Simulation summary

At the PBEsol level, ZrAgZn2 (P4/mmm) shows a D(E) averaged from about 0.2 eV below to about 0.2 eV above E_F of 0.746 states/eV per atom, a modulus of rigidity (Hill average) of 35.04 GPa, an E_VRH of 94.99 GPa, an elastic stiffness c11 of 148.4 GPa, an elastic stiffness c12 of 74.82 GPa and an elastic stiffness c13 of 104.8 GPa.